First-principles data

Compound  Case  Method  Remark  Result
isolated slab with 3 metal-atom layers built from bulk ferroelectric Pca21 HfO2 in the (010) orientation  polar axis [001], no adsorbates  r²SCAN on r²SCAN+rVV10 geometries  not checked against measurements; it may have no barrier to the lower form; only metastable  surface energy γ (mean of both faces) 2.41 J m-2; E_rel (reference: bulk monoclinic P21/c) 1383.0 meV per cation; vacuum-level difference ΔE_vac between the two sides (absolute value) 0.23 eV
freestanding (001)-oriented monoclinic ZrO2 (P21/c) thin film with a thickness of 6 cation layers  H2O coverage of 1 per 27 Å² on each side  r²SCAN+rVV10  this method missed its lab check  surface energy γ (mean of both faces, relative to the crystal and free H2O at 0 K) 0.55 J m-2; E_ads per H2O on the clean slab (negative if exothermic) -2.140 eV